tin cluster (n = 2) on a monolayer MoS2 support (putative global minimum, unreacted with the surface) was studied in rev-vdW-DF2 (remark: the same calculation in r2SCAN+rVV10 missed its lab check), where its cluster binding energy per atom vs. separated adatoms on the surface (positive = bound) equals 0.83 eV and its energy required to detach a single atom from the cluster onto the bare surface as an isolated adatom equals 1.67 eV. Within RPBE, adsorbed Ni cluster of size n = 5 on Ru(0001) (putative global minimum, unreacted with the surface) (remark: the same calculation in r2SCAN+rVV10 missed its lab check) is found to have a cluster binding energy per atom vs. separated adatoms on the surface (positive = bound) of 0.28 eV, an energy required to detach a single atom from the cluster onto the bare surface as an isolated adatom of 0.53 eV, an energy per atom above the bulk-metal reference of 0.25 eV, an average binding energy per atom of the supported cluster, free-atom reference (positive = bound) of 3.88 eV and an E_3 + E_2 − EN (adsorbed clusters, N the total number of atoms) of 0.64 eV. Within r2SCAN+rVV10, a 6-atom Ir cluster on β-Si3N4(10-10) with 4.5 NH2 and 4.5 NH per nm² (lowest form found, unreacted with the surface) (remark: this method missed its lab check; an atom lies within the surface; may include a change of the surface itself; rests on an intact structure that is metastable against reacting with the surface) is found to have a cluster binding energy per atom vs. separated adatoms on the surface (positive = bound) of 2.29 eV and an energy required to detach a single atom from the cluster onto the bare surface as an isolated adatom of 2.89 eV. adsorbed In cluster of size n = 4 on Cu(111) (putative global minimum, unreacted with the surface) was studied in RPBE (remark: the same calculation in r2SCAN+rVV10 missed its lab check), where its cluster binding energy per atom vs. separated adatoms on the surface (positive = bound) equals -0.02 eV, its energy required to detach a single atom from the cluster onto the bare surface as an isolated adatom equals 0.00 eV, its average binding energy per atom of the supported cluster, free-atom reference (positive = bound) equals 2.15 eV and its E_2 + E_2 − EN (adsorbed clusters, N the total number of atoms) equals 0.06 eV. 2-atom Cu cluster on the clean buckled-dimer Ge(100)-p(2×2) surface (putative global minimum, unreacted with the surface) was studied in rev-vdW-DF2 (remark: the same calculation in r2SCAN+rVV10 missed its lab check; an atom lies within the surface), where its cluster binding energy per atom vs. separated adatoms on the surface (positive = bound) equals 0.39 eV, its energy required to detach a single atom from the cluster onto the bare surface as an isolated adatom equals 0.78 eV, its energy per atom above the bulk-metal reference equals 0.62 eV and its average binding energy per atom of the supported cluster, free-atom reference (positive = bound) equals 2.98 eV. Within r2SCAN+rVV10, a 3-atom Pt cluster on bare β-Mo2N(001) (lowest form found, unreacted with the surface) (remark: this method missed its lab check; rests on an intact structure that is metastable against reacting with the surface; the slab's magnetism may be an artefact; the flat form isn't level) is found to have a cluster binding energy per atom vs. separated adatoms on the surface (positive = bound) of -0.22 eV, an energy required to detach a single atom from the cluster onto the bare surface as an isolated adatom of 0.82 eV, an energy per atom above the bulk-metal reference of 0.20 eV and an average binding energy per atom of the supported cluster, free-atom reference (positive = bound) of 5.91 eV. Within RPBE, a 6-atom Ta cluster on bare θ-TaN(0001), ending in Ta (putative global minimum, unreacted with the surface) (remark: the same calculation in r2SCAN+rVV10 missed its lab check; a larger cell may hold a lower, longer shape) is found to have a cluster binding energy per atom vs. separated adatoms on the surface (positive = bound) of 0.77 eV, an energy required to detach a single atom from the cluster onto the bare surface as an isolated adatom of 1.10 eV, an energy per atom above the bulk-metal reference of 0.53 eV, an average binding energy per atom of the supported cluster, free-atom reference (positive = bound) of 6.95 eV, an E_4 + E_2 − EN (adsorbed clusters, N the total number of atoms) of 1.13 eV and an E_3 + E_3 − EN (adsorbed clusters, N the total number of atoms) of 1.11 eV. In_4 on clean tetragonal W2N(001) (β-Mo2N structure) (putative global minimum, unreacted with the surface) was studied in DFT-PBEsol (remark: the same calculation in r2SCAN+rVV10 missed its lab check; the surface is metastable, as it has a lower form), where its cluster binding energy per atom vs. separated adatoms on the surface (positive = bound) equals -0.02 eV, its energy required to detach a single atom from the cluster onto the bare surface as an isolated adatom equals 0.03 eV, its average binding energy per atom of the supported cluster, free-atom reference (positive = bound) equals 3.49 eV and its E_2 + E_2 − EN (adsorbed clusters, N the total number of atoms) equals 0.60 eV. Within HSE06+D3(BJ)//r2SCAN+rVV10, 6-atom Ni cluster on α-SiO2(101) (cristobalite) with a surface F density of 4.9 nm⁻² (putative global minimum, unreacted with the surface) (remark: the same calculation in r2SCAN+rVV10 missed its lab check; an atom lies within the surface; includes the cost of raising sunken adatoms to the surface; rests on an intact structure that is metastable against reacting with the surface; the program warned about an electronic state) is found to have a cluster binding energy per atom vs. separated adatoms on the surface (positive = bound) of 1.74 eV. Ir_5 on O-terminated TiN(111), O filling every site of the next N layer (putative global minimum, unreacted with the surface) was studied in r2SCAN+rVV10 (remark: this method missed its lab check; rests on an intact structure that is metastable against reacting with the surface; an idealized termination), where its cluster binding energy per atom vs. separated adatoms on the surface (positive = bound) equals 2.73 eV, its energy required to detach a single atom from the cluster onto the bare surface as an isolated adatom equals 3.66 eV, its energy per atom above the bulk-metal reference equals 3.21 eV, its average binding energy per atom of the supported cluster, free-atom reference (positive = bound) equals 4.37 eV and its E_3 + E_2 − EN (adsorbed clusters, N the total number of atoms) equals 4.26 eV. W_5 cluster on the clean AlN(10-10) surface (putative global minimum, unreacted with the surface) was studied in rev-vdW-DF2 (remark: the same calculation in r2SCAN+rVV10 missed its lab check; a larger cell may hold a lower, longer shape), where its cluster binding energy per atom vs. separated adatoms on the surface (positive = bound) equals 2.45 eV, its energy required to detach a single atom from the cluster onto the bare surface as an isolated adatom equals 3.61 eV, its energy per atom above the bulk-metal reference equals 2.53 eV, its average binding energy per atom of the supported cluster, free-atom reference (positive = bound) equals 6.20 eV and its E_3 + E_2 − EN (adsorbed clusters, N the total number of atoms) equals 2.89 eV. Within RPBE, adsorbed Cu cluster of size n = 2 on Ag(111) (putative global minimum, unreacted with the surface) (remark: the same calculation in r2SCAN+rVV10 missed its lab check) is found to have a cluster binding energy per atom vs. separated adatoms on the surface (positive = bound) of 0.10 eV, an energy required to detach a single atom from the cluster onto the bare surface as an isolated adatom of 0.20 eV, an energy per atom above the bulk-metal reference of 0.99 eV and an average binding energy per atom of the supported cluster, free-atom reference (positive = bound) of 2.04 eV. Within rev-vdW-DF2, a 4-atom Cu cluster on Si(111), with one H on each top Si atom (lowest form found, unreacted with the surface) (remark: the same calculation in r2SCAN+rVV10 missed its lab check; an atom lies within the surface; includes the cost of raising sunken adatoms to the surface; rests on an intact structure that is metastable against reacting with the surface) is found to have a cluster binding energy per atom vs. separated adatoms on the surface (positive = bound) of 0.53 eV and an energy required to detach a single atom from the cluster onto the bare surface as an isolated adatom of 1.23 eV. adsorbed Al cluster of size n = 2 on Rh(111) (putative global minimum, unreacted with the surface) was studied in DFT-PBEsol (remark: the same calculation in r2SCAN+rVV10 missed its lab check), where its cluster binding energy per atom vs. separated adatoms on the surface (positive = bound) equals 0.03 eV, its energy required to detach a single atom from the cluster onto the bare surface as an isolated adatom equals 0.07 eV, its energy per atom above the bulk-metal reference equals -0.98 eV and its average binding energy per atom of the supported cluster, free-atom reference (positive = bound) equals 4.79 eV. Ru_4 cluster on the clean GaN(10-10) surface (putative global minimum, unreacted with the surface) was studied in DFT-PBEsol (remark: the same calculation in r2SCAN+rVV10 missed its lab check; a larger cell may hold a lower, longer shape), where its cluster binding energy per atom vs. separated adatoms on the surface (positive = bound) equals 1.65 eV, its energy required to detach a single atom from the cluster onto the bare surface as an isolated adatom equals 3.06 eV, its energy per atom above the bulk-metal reference equals 2.46 eV, its average binding energy per atom of the supported cluster, free-atom reference (positive = bound) equals 5.31 eV and its E_2 + E_2 − EN (adsorbed clusters, N the total number of atoms) equals 1.77 eV. Cu5 adsorbed on the fluorinated α-Al2O3(0001) surface with 15.3 bridging F atoms per nm² (putative global minimum, unreacted with the surface) was studied in DFT-PBEsol (remark: the same calculation in r2SCAN+rVV10 missed its lab check), where its cluster binding energy per atom vs. separated adatoms on the surface (positive = bound) equals 1.93 eV, its energy required to detach a single atom from the cluster onto the bare surface as an isolated adatom equals 2.49 eV, its energy per atom above the bulk-metal reference equals 2.12 eV, its average binding energy per atom of the supported cluster, free-atom reference (positive = bound) equals 1.95 eV and its E_3 + E_2 − EN (adsorbed clusters, N the total number of atoms) equals 2.80 eV. Within r2SCAN+rVV10, a cluster of 5 Al atoms on a single layer of 1T-PtSe2 (putative global minimum, unreacted with the surface) (remark: this method missed its lab check; rests on an intact structure that is metastable against reacting with the surface) is found to have a cluster binding energy per atom vs. separated adatoms on the surface (positive = bound) of 0.51 eV, an energy required to detach a single atom from the cluster onto the bare surface as an isolated adatom of 0.68 eV, an energy per atom above the bulk-metal reference of 1.21 eV, an average binding energy per atom of the supported cluster, free-atom reference (positive = bound) of 2.53 eV and an E_3 + E_2 − EN (adsorbed clusters, N the total number of atoms) of 1.38 eV. aluminum cluster (n = 2) on a monolayer WS2 support (putative global minimum, unreacted with the surface) was studied in r2SCAN+rVV10 (remark: this method missed its lab check), where its cluster binding energy per atom vs. separated adatoms on the surface (positive = bound) equals 0.37 eV, its energy required to detach a single atom from the cluster onto the bare surface as an isolated adatom equals 0.74 eV, its energy per atom above the bulk-metal reference equals 2.27 eV and its average binding energy per atom of the supported cluster, free-atom reference (positive = bound) equals 1.46 eV. ZnO(10-10)-supported Pt_6 (clean surface, wurtzite phase) (putative global minimum, unreacted with the surface) was studied in r2SCAN+rVV10 (remark: this method missed its lab check; rests on an intact structure that is metastable against reacting with the surface), where its cluster binding energy per atom vs. separated adatoms on the surface (positive = bound) equals 1.50 eV, its energy required to detach a single atom from the cluster onto the bare surface as an isolated adatom equals 2.12 eV, its energy per atom above the bulk-metal reference equals 1.52 eV, its average binding energy per atom of the supported cluster, free-atom reference (positive = bound) equals 4.59 eV, its E_4 + E_2 − EN (adsorbed clusters, N the total number of atoms) equals 2.81 eV and its E_3 + E_3 − EN (adsorbed clusters, N the total number of atoms) equals 2.54 eV. adsorbed Re cluster of size n = 5 on W(110) (putative global minimum, unreacted with the surface) was studied in DFT-PBEsol (remark: the same calculation in r2SCAN+rVV10 missed its lab check), where its cluster binding energy per atom vs. separated adatoms on the surface (positive = bound) equals 0.27 eV, its energy required to detach a single atom from the cluster onto the bare surface as an isolated adatom equals 0.36 eV, its energy per atom above the bulk-metal reference equals 0.89 eV, its average binding energy per atom of the supported cluster, free-atom reference (positive = bound) equals 7.89 eV and its E_3 + E_2 − EN (adsorbed clusters, N the total number of atoms) equals 1.03 eV. Within RPBE, adsorbed Rh cluster of size n = 3 on Al(111) (best structure found, including reacted configurations) (remark: the same calculation in r2SCAN+rVV10 missed its lab check; may include a change of the surface itself; it reacts with the surface, and a lower structure may well be missing) is found to have a cluster binding energy per atom vs. separated adatoms on the surface (positive = bound) of 0.74 eV, an energy per atom above the bulk-metal reference of -0.95 eV and an average binding energy per atom of the supported cluster, free-atom reference (positive = bound) of 5.94 eV. a 5-atom Mo cluster on bare C54-TiSi2(001) (putative global minimum, unreacted with the surface) was studied in r2SCAN+rVV10 (remark: this method missed its lab check; rests on an intact structure that is metastable against reacting with the surface; the thin slab distorts; the surface is metastable, as it has a lower form), where its cluster binding energy per atom vs. separated adatoms on the surface (positive = bound) equals 0.84 eV, its energy required to detach a single atom from the cluster onto the bare surface as an isolated adatom equals 0.78 eV, its energy per atom above the bulk-metal reference equals 1.27 eV, its average binding energy per atom of the supported cluster, free-atom reference (positive = bound) equals 4.71 eV and its E_3 + E_2 − EN (adsorbed clusters, N the total number of atoms) equals 1.79 eV. a cluster of 2 Bi atoms on graphene (putative global minimum, unreacted with the surface) was studied in rev-vdW-DF2 (remark: the same calculation in r2SCAN+rVV10 missed its lab check), where its cluster binding energy per atom vs. separated adatoms on the surface (positive = bound) equals 1.46 eV, its energy required to detach a single atom from the cluster onto the bare surface as an isolated adatom equals 2.92 eV and its average binding energy per atom of the supported cluster, free-atom reference (positive = bound) equals 1.64 eV. Within r2SCAN+rVV10, a 5-atom Al cluster on Mo(110) (lowest form found, unreacted with the surface) (remark: this method missed its lab check) is found to have a cluster binding energy per atom vs. separated adatoms on the surface (positive = bound) of 0.32 eV, an energy required to detach a single atom from the cluster onto the bare surface as an isolated adatom of 0.34 eV, an energy per atom above the bulk-metal reference of -0.79 eV, an average binding energy per atom of the supported cluster, free-atom reference (positive = bound) of 4.53 eV and an E_3 + E_2 − EN (adsorbed clusters, N the total number of atoms) of 0.52 eV.